Calculated properties

formula	symmetry	case	functional	remark	result
InGaNAs	P3m1, trigonal	-	DFT (PBEsol)	-	electronic DOS in a window of about ±0.2 eV centered on the Fermi energy 0.317 states/eV per atom
RbAu5	P6/mmm	+1.8% shear strain between [1-100] and [11-20]	DFT-LDA	-	electronic DOS in a window of about ±0.2 eV centered on the Fermi energy 0.207 states/eV per atom; strain energy Es 0.807 meV/atom; tangential stress 0.687 GPa
Cr3AlB4	Pmmm, orthorhombic	-1.5% [010] uniaxial strain	r2SCAN meta-GGA	-	electronic DOS in a window of about ±0.2 eV centered on the Fermi energy 0.402 states/eV per atom
Cd2AgSn2	I41/amd, tetragonal	-	DFT (PBEsol)	-	electronic DOS in a window of about ±0.2 eV centered on the Fermi energy 0.393 states/eV per atom
RuSn2	I4/mcm, tetragonal	-	WC	-	electronic DOS in a window of about ±0.2 eV centered on the Fermi energy 0.665 states/eV per atom
NaPt2	Fd-3m, cubic	keeping the NaAg2 lattice	DFT-LDA	doubtful	electronic DOS in a window of about ±0.2 eV centered on the Fermi energy 0.534 states/eV per atom
Mn2PtPd5	P4/mmm	on the lattice of Mn2PtNi5	DFT-LDA	-	electronic DOS in a window of about ±0.2 eV centered on the Fermi energy 0.946 states/eV per atom; spin polarization around the Fermi energy 41.62 %; maximum atom-resolved spin moment 3.187 Bohr magnetons
RuAl	P-6m2	on the lattice of CoAl	DFT (PBEsol)	-	electronic DOS in a window of about ±0.2 eV centered on the Fermi energy 0.479 states/eV per atom; Fermi-surface average of vF 6.662 10⁵ m/s